{"compound": "diamond cubic silicon", "system": "v_Si–Zn_Si center, charge -1, spin 1/2, about Cs symmetry, nucleus: Si with 3 Si at 2.36 to 2.39 Å and 1 Zn at 2.78 Å, with the most spin", "method": "r2SCAN on HSE06 geometries", "N↑ − N↓ in the atom's Voronoi cell [electrons]": 0.196}
{"compound": "beta-Si3N4", "space_group": "P63/m", "system": "P on Si's site next to a vacancy of N, charge +1, spin 1/2, on the N site with 3 Si at a mean 1.74 Å, about C1 symmetry, nucleus: Si with 3 N at 1.72 to 1.75 Å, 3.1 Å from the atom with the most spin", "method": "PBEsol on HSE06 geometries", "remark": "this charge is never the stable one", "N↑ − N↓ in the atom's Voronoi cell [electrons]": 0.136}
{"compound": "baddeleyite-type hafnia", "system": "N_O–Mg_Hf center, charge +2, spin 1/2, on the O site with 3 Hf at a mean 2.08 Å, about C1 symmetry, nucleus: Hf with 7 O at 2.04 to 2.25 Å, 3.06 Å from the atom with the most spin", "method": "HSE06", "N↑ − N↓ in the atom's Voronoi cell [electrons]": 0.011, "s contribution to the site's PAW-sphere spin magnetisation [electrons]": 0.001, "l = 1 component of the spin population in the atom's PAW sphere [electrons]": 0.002, "integrated d spin density inside the atomic PAW sphere [electrons]": 0.009}
{"compound": "4H-SiC", "space_group": "P63mc", "system": "O on C's site next to O on C's site, 4H polytype, charge -1, spin 1/2, on the hexagonal site of C and the hexagonal site of C, about C1 symmetry, nucleus: Si with 3 C at 1.90 to 1.95 Å, 2.98 Å from the atom with the most spin", "method": "DD-PBE0 on HSE06 geometries", "N↑ − N↓ in the atom's Voronoi cell [electrons]": 0.104}
{"compound": "alpha-quartz SiO2", "space_group": "P3221", "system": "interstitial F next to interstitial F, charge -1, spin 1/2, about C1 symmetry, nucleus: Si with 4 O at 1.60 to 1.66 Å, 1.66 Å from the atom with the most spin", "method": "DD-PBE0 on HSE06 geometries", "remark": "this charge is never the stable one; HSE06, which gave the structure, may spread the hole too far", "N↑ − N↓ in the atom's Voronoi cell [electrons]": -0.001}